Computed values

Crystal  Case  Theory  Remark  IAO-derived net atomic charge q(O) in the ground state [e]
HfO2/SiO2 on Si(001) (model 2)  O atom (bonded to 1 Si at 1.62 Å and 3 Hf at 2.19 to 2.79 Å; 1.9 Å into the amorphous HfO2 from the SiO2/HfO2 interface nearest the channel's upper face) in a stack  HSE06  one small model of the interface  -0.91
(001)Si/SiO$_2$ structure (model no. 4)  O atom (bonded to 1 Si at 1.65 Å; 0.0 Å from the defect's centre; 7.4 Å into the amorphous SiO2 from the interface) at an O dangling bond (backed by one Si) (charge 0; spin moment 1 μB; 7.4 Å into the amorphous SiO2 from the interface) in a stack  HSE06  one small model of the interface  -0.48
a-Al$_2$O$_3$ on a-InGaZn$_4$O$_7$  O atom (bonded to 1 Al at 1.84 Å, 1 Zn at 2.04 Å and 2 In at 2.23 to 2.49 Å; 3.9 Å from the defect's centre; 0.2 Å into the amorphous InGaZn4O7 from the interface) at an O vacancy with added 2 F (charge 0; 0.9 Å into the amorphous Al2O3 from the interface) in a stack  HSE06  one small model of the interface  -0.96
amorphous Al2O3 on amorphous InGaZnO4  O atom (bonded to 3 Al at 1.78 to 1.82 Å; 2.9 Å from the defect's centre; 1.5 Å into the amorphous Al2O3 from the interface) at an O vacancy with added N (charge 0; spin moment 1 μB; 0.6 Å into the amorphous InGaZnO4 from the interface) in a stack  HSE06  one small model of the interface  -0.91
m-HfO$_2$(001)/a-SiO$_2$ heterostructure  O atom (bonded to 2 Si at 1.60 to 1.61 Å with an angle of 142°; 6.7 Å into the amorphous SiO2 from the interface) in a stack  HSE06  one small model of the interface  -0.93